{"compound": "B1-phase AlN with Ge occupying 12.5% of the cation sites and 4.17% of the cation sites vacant for charge compensation", "system": "0 GPa, Al₄₀Ge₆N₄₈ quasirandom supercell, single configuration", "method": "r²SCAN+rVV10", "effective coordination number around Al": 5.9, "average bond length lav of Al [Å]": 2.019, "effective coordination number around Ge": 5.9, "average bond length lav of Ge [Å]": 1.995, "effective coordination number around N": 5.7, "average bond length lav of N [Å]": 2.016}
{"compound": "Dy-doped layered hexagonal AlN (8.33% of cation sites, layers held flat)", "system": "0 GPa, Al₄₄Dy₄N₄₈ quasirandom supercell, single configuration", "method": "r²SCAN+rVV10", "effective coordination number around Al": 4.5, "average bond length lav of Al [Å]": 1.953, "effective coordination number around Dy": 4.9, "average bond length lav of Dy [Å]": 2.211, "effective coordination number around N": 4.4, "average bond length lav of N [Å]": 1.963}
{"compound": "Pca2₁ ZrO₂ with 6.25% Al on cation sites, compensated by vacancies on 1.56% of O sites", "system": "film orientation (001), +2% biaxial strain, Zr₃₀Al₂O₆₃ simulation cell, one quasi-random structure", "method": "r²SCAN+rVV10", "remark": "the polar phase is strongly distorted", "effective coordination number around Al": 4.8, "average bond length lav of Al [Å]": 1.891, "effective coordination number around Zr": 6.3, "average bond length lav of Zr [Å]": 2.143, "effective coordination number around O": 3.1, "average bond length lav of O [Å]": 2.123}
{"compound": "rock salt AlN with Cr on 16.7% of the cation sites", "system": "stress-free, one quasi-random Al40Cr8N48 cell", "method": "r²SCAN+rVV10", "remark": "an electronic state is unsure", "effective coordination number around Al": 6.0, "average bond length lav of Al [Å]": 2.024, "effective coordination number around Cr": 6.0, "average bond length lav of Cr [Å]": 2.057, "effective coordination number around N": 6.0, "average bond length lav of N [Å]": 2.029}